Computed values

Compound  Space group  Case  Method  Remark  Result
amorphous Si3N4 with 4.3 NH2 and 4.3 NH per nm²  -  reaction W(CO)6 → WC6O6* (in which the surface's Si-N bond parts), 1.16 nm² cell  HSE06-D3(BJ)//r²SCAN+rVV10  r2SCAN+rVV10 missed its lab check on barriers; its edge-sharing tetrahedra may be unusually reactive; one patch of a glass that a learned potential made; the slab has a lower form  barrier height measured from the adsorbed state 1.21 eV; apparent barrier (transition state vs. separated reactants) 0.49 eV
rock-salt MgO with 4 Be for Mg in 16 formula units  -  one quasi-random cell, stress-free, space group P1, pseudocubic axes a ≤ b ≤ c, single domain at 0 K and fixed strain  DFT-PBEsol  not checked against measurements; r2SCAN+rVV10 misses the rise in permittivity seen in real (Be,Mg)O films  secant permittivity along c between ±1 MV/cm 10.6; field-induced polarization at 1 MV/cm along c (stiffer field polarity) 0.85 μC/cm2; energy storage density at 1 MV/cm in the stiffer direction along the c axis 0.42 J/cm³; field-induced polarization at 1 MV/cm along c (softer field polarity) 0.85 μC/cm2; volumetric energy density stored on charging to 1 MV/cm along c with the softer bias polarity 0.43 J/cm³
YZn₃  Pnma, #62  r2SCAN cell and atomic positions, with c > a > b  LAK + Boltzmann transport with a constant mean free path  the same calculation in r2SCAN missed its lab check  apparent charge-carrier density from the modulus of the mean Hall constant at 295 K 1.91 ×10²² cm⁻³; carrier Hall mobility normalised to a mean free path of 1 nm at 295 K 1.87 cm2/V·s
amorphous In-Ga-Zn oxide (In:Ga:Zn = 2:1:1)  -  O atom (bonded to 1 In, 1 Ga and 2 Zn; 2.93 Å from the defect) at an O vacancy holding one H (charge +1; as H on metal; the missing O was bonded to 1 Ga and 2 Zn; nearest metals Ga at 1.9 Å, Zn at 2.0 Å, Zn at 2.8 Å, Zn at 3.0 Å and Zn at 3.3 Å)  DFT-r2SCAN  such values missed their lab check; a learned potential made the glass  oxygen-17 quadrupolar coupling C_Q 1.85 MHz; ηQ 0.66
amorphous indium gallium zinc oxide with an atomic ratio of In:Ga:Zn = 5:1:6  -  In atom (bonded to 6 O at 2.08 to 2.33 Å) (the higher in coupling of 2 such), defect-free, melt-quenched sample 3  r²SCAN with semicore states  such values missed their lab check, which had only other elements; a learned potential made the glass  ¹¹⁵In quadrupolar coupling constant C_Q 198 MHz
excess Cu atom dissolved in P-doped SiO2 glass with P:Si of 1:8  -  +1 charge state, Fermi level at the middle of the gap, averaged over supercells using the most stable site in each  DD-PBE0 on r²SCAN geometries  not checked against measurements; the glass is a bond-switching model  solution energy relative to an isolated Cu atom -2.60 eV
amorphous In-Ga-Zn oxide (In:Ga:Zn = 4:1:1)  -  O atom (neighbours In at 2.04 Å (which has 5 O), In at 2.08 Å (5 O), In at 2.11 Å (5 O)), defect-free, quenched sample 2, 1 eV broadening, energy scale calibrated to ZnO's measured peak  r²SCAN with half a core hole  such values missed their lab check; a learned potential made the glass  O K-edge onset energy (σ = 0.25 Mb) 531.40 eV; O K-edge absorption centroid position in the 528–548 eV window 538.55 eV; location of the 1st of 4 maxima in the O K-edge absorption cross-section 533.2 eV; O K-edge NEXAFS peak energy (2nd peak out of 4) 536.9 eV; O K-edge absorption peak energy (3rd of 4 peaks) 540.8 eV; O K-edge XAS peak position (4th of 4 peaks) 544.1 eV
clean (110) surface of Mo  -  reaction Co(C5H5)(CO)* → Co(C5H5)* + CO* (further dissociation; following CoCp(CO)2 → Co(C5H5)(CO)* + CO*; the grafted Co is bonded to three Mo of the surface), 1.12 nm² surface cell  r²SCAN+rVV10  -  q_Bader of the reacting Co atom at the TS 0.01 e; q_Bader of the reacting C atom at the TS 0.18 e